Simulation summary

Pb2HfTiO6 (space group P4mm) / PBE / harmonic average of the effective mass of holes over crystal directions 0.568 m_e / energy difference ΔE with respect to the P4/mmm phase -44.01 meV per atom
SnSi7C8 (space group P3m1) / GFN1-xTB (tight binding) / harmonic average of the effective mass of holes over crystal directions 1.240 m_e / arithmetic mean of the Voigt and Reuss shear moduli 125.9 GPa / VRH-averaged elastic modulus E 312.6 GPa / second-order elastic constant C11 397.0 GPa / second-order elastic constant C12 126.9 GPa
PbHfO3 (space group I4/m) / PBEsol+U / harmonic average of the effective mass of holes over crystal directions 1.238 m_e
AlB3N4 (space group Pmm2), at 4.5 GPa / PBE+D3(BJ) (remark: doubtful) / harmonic average of the effective mass of holes over crystal directions 1.116 m_e
ScBiAl2O6 (space group P-3m1) / rSCAN / harmonic average of the effective mass of holes over crystal directions 1.326 m_e
Ca2Mg4SbBi3 (space group Cm) / LDA / harmonic average of the effective mass of holes over crystal directions 0.150 m_e
SnGe7S2Se6 (space group Pm), +1.6% biaxial strain in the (001) plane / rev-vdW-DF2 / harmonic average of the effective mass of holes over crystal directions 0.605 m_e / E_strain 3.048 meV per atom / average in-plane normal stress (+ tensile, − compressive) 1.352 GPa
SnGeSi2O8 (space group Pmmm) / AM05 / harmonic average of the effective mass of holes over crystal directions 1.356 m_e